Calculated properties

| formula | symmetry | case | method | remark | result |
|---|---|---|---|---|---|
| O vacancy near the interface of Hf0.5Zr0.5O2/SiO2 on Si(001) | - | 0.6 Å into the amorphous SiO2 from interface 2, the first interface of SiO2 with Hf0.5Zr0.5O2, at a site bonded to 2 Si, Fermi level at the VBM of Si, against O2 molecules | HSE06 | one site in one model; not checked against measurements | formation energy (charge 0) 5.18 eV |
| intermediate in the aqueous cleavage of the Si-Si bond of Si(OH)3-SiH2PH2 (a cluster model of phosphorus-doped silicon) by F⁻ | - | 3 further explicit waters, etchant at 1 mol/L, associative path; at this point: adduct | ωB97M-V/SMD//B3LYP-D4 | - | Si-Si Wiberg bond order (bond to the leaving group) 0.85; intrinsic atomic orbital charge on the central Si 1.57 e; intrinsic atomic orbital charge on the leaving Si 0.25 e; Si-F Wiberg bond order (new bond) 0.43 |
| MoSi2 (moly disilicide) | I4/mmm | Co hopping between interstitial positions | optB86b-vdW on r²SCAN geometries | not checked against measurements | migration barrier (within the (001) plane) 3.29 eV; upper bound on the migration barrier (in all three dimensions) 3.48 eV |
| clean monoclinic HfO2(001) slab | - | surface O atom (bonded to 2 Hf, and to C of the adsorbate; 0.2 Å above the adsorbate-free surface's top heavy atom) beside intact adsorbed CO, coverage 0.95 × 10¹⁴ cm⁻² | r²SCAN+rVV10 | the surface is metastable, as it has a lower form; a bond of the surface opens | shortest bond length O-Hf 2.20 Å; longest bond length O-Hf 2.29 Å; bond length O-C (to the adsorbate) 1.32 Å |
| clean Si(001)-2×1 | - | band of the Si-B stretch of BH2 bonded to Si (one mode per cell) at the reacting site after the step BH3(g) → BH2* + H* (at the two atoms of one dimer (bare Si and bare Si)), 2.4 nm² cell | r²SCAN+rVV10 | not checked against measurements; the product may have lower forms | infrared intensity (per cell, field normal to the surface) 1.2 km/mol |
| β-Si3N4(0001) with 6.0 NH2 and 6.0 NH per nm² | - | band of the wag of CH2 bonded to two C (mixed with the bend of CH bonded to two C and Ru; the higher in wavenumber of 2 such; one mode per cell) at the reacting site after the step Ru(chd)(CO)3 → Ru(chd)(CO)2* + CO (chd = 1,3-cyclohexadiene), 1.5 nm² cell | PBEsol | not checked against measurements; the product may have lower forms | infrared intensity (per cell, field normal to the surface) 0.0 km/mol |
| gallium zinc oxide (amorphous, 1 Ga per 2 Zn) | - | Zn atom (bonded to 4 O; to 3 O without the defect; 2.74 Å from the defect) at interstitial H (charge -1; as a hydroxyl; nearest metals Ga at 2.4 Å, Zn at 2.4 Å, Zn at 2.5 Å, Zn at 2.6 Å and Zn at 2.7 Å) | HSE06 on r²SCAN geometries | such values missed their lab check; a learned potential made the glass; metals trap two of the electrons, and in HSE06 such forms are almost never as stable as charge +1 | quadrupole coupling C_Q of ⁶⁷Zn -29.2 MHz |
| monoclinic zirconium(IV) oxide | P21/c | Y_{Zr}-La_{Zr} pair, charge 0, atom: O with 2 Zr at 2.00 to 2.12 Å and 1 La at 2.23 Å, 2.2 Å from the defect | r²SCAN | - | Bader charge of O (ground state) -1.29 e; change in the Bader charge of O (from the perfect crystal) 0.01 e |
| reaction Ru(EtCp)2* + O* → Ru(cyclo[C(CH2CH3)CCHCHCH])(EtCp)* + OH* on Ru(10-15) precovered with 5.9 O per nm² | - | 1.69 nm² of surface per periodic cell | optB88-vdW//rev-vdW-DF2 | the same calculation in rev-vdW-DF2 missed its lab check on clean surfaces' barriers; the layer rearranges into a higher form than its reference, and a lower one may exist; an adsorbate's ring lies on the surface, and has nearly left its metal; an adsorbed state may be short-lived; the search may have missed a lower arrangement of the layer | activation barrier from the separately adsorbed reactants 1.65 eV |
| a-SiO2 (4.1 OH/nm²) | - | gain peak (mostly the rock of CH3 bonded to N) in the infrared difference spectrum (after less before, reacting groups only, field normal to the surface, 20 cm-1 line width) of the step O-H* + SiMe2(NMe2)2 → O-SiMe(NMe2)2* + CH4, cell covering 1.5 square nanometres | r²SCAN+rVV10 | not checked against measurements; one small patch, and a learned potential made the glass; the product may have lower forms | infrared intensity gained (per cell, as that of one line of the same height) 32 km/mol |
| second intermediate in the aqueous cleavage of the Si-O bond of Si(C(CH3)3)(OH)2-OSiH3 (a cluster model of a low-k film or a silane's monolayer) by HF with H3O⁺ | - | 3 further explicit waters, etchant at 1 mol/L, its parts already together, associative path; at this point: adduct | B3LYP-D4/C-PCM | - | Si-O distance (bond to the leaving group) 1.991 Å; Si-F distance (new bond) 1.682 Å; angle between the new bond and the bond to the leaving group 166 degrees |
| clean (111) surface of iridium | - | band of the skeletal bend at N bonded to two C and two Ir (mixed with the rock of CH3 bonded to N; the highest in wavenumber of 3 such; one mode per cell) at the reacting site before the step SiMe3* → SiMe2* + Me* (earlier: SiMe3(NMe2) dissociates at its bond to NMe2), cell covering 1.0 square nanometres | r²SCAN+rVV10 | such values missed their lab check in r2SCAN+rVV10 | harmonic wavenumber 536 cm-1; harmonic wavenumber with D in place of H 455 cm-1 |
| AlF3/α-AlF3(01-12) with one AlF3 unit added | - | ligand transfer F* + AlH(CH3)2 → H* + AlF(CH3)2, which hands H to the added Al atom (originally bonded to 5 F), simulation cell with a 1.92 nm² cross-section parallel to the surface | HSE06-D3(BJ)//r²SCAN+rVV10 | not checked against measurements | energy of the most strongly bound state found (relative to the separated reactants) -2.96 eV; reaction energy (from the most strongly bound state found to the separated products) 2.74 eV |
| indium gallium oxide (amorphous, 1 In per 5 Ga) | - | Ga atom (with a share of the trapped electrons; neighbours O at 1.93, 1.98 and 1.98 Å; nearest metal In at 2.66 Å; 1.83 Å from the defect) at an O vacancy (charge 0; the missing O was bonded to 1 In and 2 Ga; nearest metals In at 1.8 Å, Ga at 1.8 Å, Ga at 3.0 Å, Ga at 3.1 Å and Ga at 3.5 Å) | r²SCAN ΔSCF | not checked against measurements; a learned potential made the glass | core-level Ga 2p binding-energy shift (relative to its element's mean in the defect-free film) -0.02 eV |
| amorphous Ga2O3 | - | O atom (neighbours Ga at 1.79 Å (which has 4 O), Ga at 1.88 Å (5 O), Ga at 1.99 Å (5 O); 1.44 Å from the defect) at an O vacancy (charge +2; the missing O was bonded to 3 Ga; nearest metals Ga at 1.6 Å, Ga at 2.1 Å, Ga at 2.2 Å, Ga at 3.1 Å and Ga at 3.3 Å) | r²SCAN ΔSCF | not checked against measurements; a learned potential made the glass; includes a lasting rearrangement of the glass; without the cell's charged background, about 0.2 eV higher per unit of positive charge | core-level O 1s binding-energy shift (relative to its element's mean in the defect-free film) 0.25 eV |
| Si(001)–HfO2 interface | - | Si dangling bond (backed by two Si and one O) (charge -1; 0.1 Å into the Si from the interface; nearest its centre are Si at 0.0 Å, O at 1.7 Å and Si at 2.4 Å) in a stack | PBEsol on HSE06 geometries | atoms' shifts narrowly missed their lab check; one small model of the interface | initial-state Si 2p binding-energy shift caused by the defect (one atom 0.0 Å from the defect's centre) -0.91 eV; initial-state O 1s binding-energy shift caused by the defect (one atom 1.7 Å from the defect's centre) -0.57 eV; initial-state Si 2p binding-energy shift caused by the defect (mean over 2 atoms 2.4 Å from the defect's centre) -0.42 eV; initial-state O 1s binding-energy shift caused by the defect (one atom 3.2 Å from the defect's centre) -0.08 eV; initial-state Si 2p binding-energy shift caused by the defect (one atom 3.3 Å from the defect's centre) -0.29 eV; initial-state O 1s binding-energy shift caused by the defect (one atom 3.5 Å from the defect's centre) -0.05 eV |
| (111) BaF2 surface | - | reaction Ba(HCOO)2* → Ba vacancy + Ba(HCOO)2(g) at a top Ba atom (originally bonded to 7 F), simulation cell with a 1.48 nm² cross-section parallel to the surface | r²SCAN+rVV10 | not checked against measurements | desorption energy of the etch product 5.25 eV |
| a-As2Se3 | - | reaction Se-Se + H2 → Se-H + H-Se of one molecule with one Se-Se bond, single bond picked as typical, 2.36 Å, attacked Se with Se/As neighbour counts 1/1, leaving Se with Se/As counts 1/1, angle 97° to the bond | r²SCAN+rVV10 | this method missed its lab check on reaction energies; a learned potential made the glass | reaction energy (from the free gas and the empty glass, negative if favourable) 0.13 eV |
| bare In0.5Ga0.5As (110) substrate | - | O atom (bonded to O, and to Ga and In of the surface) of intact adsorbed O2, coverage 0.69 × 10¹⁴ cm⁻² | HSE06 ΔSCF on r²SCAN+rVV10 geometries | not checked against measurements; the alloy is an ordered stand-in; a bond of the surface opens; less sure, as electrons probably drifted into a level that the hole pulls down | core-level O 1s binding-energy shift (relative to O bonded to 2 H in gaseous H2O) -3.60 eV |
| Pca2₁ Hf0.5Zr0.5O2 with 6.25% Mg on cation sites, compensated by vacancies on 3.12% of O sites | - | ε_xx = ε_yy = -2% referred to the polar phase's (001) plane, this phase's own lowest-energy orientation, one SQS realization, Hf15Zr15Mg2O62 | HSE06 on r²SCAN+rVV10 geometries | not checked against measurements | energy relative to the polar Pca21 film -29.0 meV per formula unit |
| bilayer of MoSSe (Se-Mo-S from the bottom) over MoSSe (S-Mo-Se from the bottom) along the sliding path from AbA BcB to AbA CaC | - | under +2% biaxial strain, stacking listed bottom to top, anions in uppercase | r²SCAN+rVV10 | not checked against measurements | energy of a shear domain wall (Frenkel-Kontorova model) 0.823 eV/nm; energy of a tensile domain wall (Frenkel-Kontorova model) 1.340 eV/nm; width of a tensile domain wall (Frenkel-Kontorova model) 6.47 nm |
| GaN(0001), with OH on three in four of the top Ga atoms and H2O on the rest | - | adsorbed product of the step O-H* + AlMe3 → O-AlMe2* + CH4, coverage 0.95 per nm² | r²SCAN on r²SCAN+rVV10 geometries | the slab has an unscreened polarization field; the surface is metastable, as it has a lower form; the product may have lower forms | shift of the vacuum level by the adsorbate (relative to the adsorbate-free surface) 0.34 eV |
| scission of surface-bound Si(CH3)3 into surface-bound Si(CH3)2 and CH3 on Co(0001) | - | - | harmonic transition-state theory on r²SCAN+rVV10//rev-vdW-DF2 | the same calculation in rev-vdW-DF2 missed its lab check on barriers | log10 of the forward rate constant in s⁻¹ (200 °C) 7.1; log10 of the forward rate constant in s⁻¹ (300 °C) 7.9; log10 of the forward rate constant in s⁻¹ (400 °C) 8.5; log10 of the backward rate constant in s⁻¹ (300 °C, per site at unit coverages) 7.1 |
| gallium zinc oxide (amorphous, 5 Ga per 1 Zn) | - | Ga atom (bonded to 6 O at 1.89 to 2.11 Å), no defects, quench #5 | LAK on r²SCAN geometries | such values missed their lab check; a learned potential made the glass | quadrupole coupling C_Q of ⁷¹Ga 17.8 MHz |